Simulation summary

Ti₂Pt(101) surface (I4/mmm, No. 139) | DFT-r2SCAN | surface energy σ: 2.21 J/m2
wurtzite CdSe (P63mc), (10-10) surface | r2SCAN+rVV10 | surface energy σ: 0.43 J/m2
Zr₂TaC₂(010) surface (C2/c, No. 15) | DFT-r2SCAN | surface energy σ: 2.56 J/m2
InAs2Se6 (C2/c), (11-2) surface | r2SCAN+rVV10 | surface energy σ: 0.19 J/m2
Ru₃Os(303̄1) surface (P6₃/mmc, No. 194) | DFT-r2SCAN | surface energy σ: 3.37 J/m2
Cu₂Al(103) surface (I4/mmm, No. 139) | DFT-r2SCAN | surface energy σ: 1.59 J/m2
MnGeO₄(100) surface (I4₁md, No. 109) | r2SCAN+U | surface energy σ: 1.15 J/m2
Sc₃RuSi₃(001) surface (Pnma, No. 62) | DFT-r2SCAN | surface energy σ: 1.48 J/m2
Rb2IrN2 (P-3m1), (10-10) surface | DFT-r2SCAN | surface energy σ: 0.21 J/m2
Zr₄TlC₂(023) surface (Cmcm, No. 63) | DFT-r2SCAN | surface energy σ: 1.72 J/m2
TiW₂Si₆(100) surface (C222, No. 21) | DFT-r2SCAN | surface energy σ: 2.06 J/m2
NdFeGe₂(111) surface (P2₁/m, No. 11) | DFT-r2SCAN | surface energy σ: 0.93 J/m2
Rh₈Zn₅B₄(120) surface (Cmmm, No. 65) | DFT-r2SCAN | surface energy σ: 1.84 J/m2
Hf₂Ti₂N₃(311̄) surface (C2/m, No. 12) | DFT-r2SCAN | surface energy σ: 1.70 J/m2
Hg₈Bi(101) surface (I4/mmm, No. 139) | r2SCAN+rVV10 (remark: perhaps lowered by a distortion) | surface energy σ: 0.39 J/m2
Bi6ZrO12 (R-3), (11-20) surface | r2SCAN+rVV10 | surface energy σ: 0.31 J/m2
Mg₃MoN₄(010) surface (Pmn2₁, No. 31) | r2SCAN+rVV10 | surface energy σ: 1.37 J/m2
SmNi₂As₂(100) surface (P4/nmm, No. 129), without spin polarization | DFT-r2SCAN | surface energy σ: 1.05 J/m2
HT-LiCoO₂(101̄4) surface, without spin polarization | r2SCAN+U | surface energy σ: 1.43 J/m2
PdAu₇(111) surface (Fm3̄m, No. 225) | DFT-r2SCAN | surface energy σ: 0.98 J/m2
Zr₄Ru(100) surface (I4/m, No. 87) | DFT-r2SCAN | surface energy σ: 1.77 J/m2
CsGdCdTe₃(010) surface (Cmcm, No. 63) | r2SCAN+rVV10 | surface energy σ: 0.28 J/m2
Ag₂SnTe₂Se(100) surface (Cmc2₁, No. 36) | r2SCAN+rVV10 | surface energy σ: 0.25 J/m2
TlAs(202̄1) surface (P6₃mc, No. 186) | DFT-r2SCAN | surface energy σ: 0.35 J/m2
ordered InSb₀.₅As₀.₅(100) surface (P4̄m2, No. 115) | r2SCAN+rVV10 | surface energy σ: 0.59 J/m2
Ga₈BiAs₇(110) surface (F4̄3m, No. 216) | DFT-r2SCAN | surface energy σ: 0.61 J/m2
WRu₃(0001) surface (P6₃/mmc, No. 194) | DFT-r2SCAN | surface energy σ: 2.58 J/m2
Cu₂GaBSe₄(110) surface (I4̄, No. 82) | r2SCAN+rVV10 | surface energy σ: 0.53 J/m2
Sr2GeO4 (P-3m1), (11-21) surface | DFT-r2SCAN | surface energy σ: 0.86 J/m2
Sr₃Nb₂O₈(101̄1) surface (R3̄m, No. 166) | r2SCAN+rVV10 | surface energy σ: 0.77 J/m2
YO (R-3m), (01-12) surface | DFT-r2SCAN | surface energy σ: 0.87 J/m2
Ag₂SiS₃(110) surface (Cc, No. 9) | r2SCAN+rVV10 (remark: may be polar) | surface energy σ: 0.51 J/m2